* PdSO4 (P42/m): r2SCAN ΔEf -1.07 eV per atom
* MnFe2B4 (Immm): r2SCAN ΔEf -0.28 eV per atom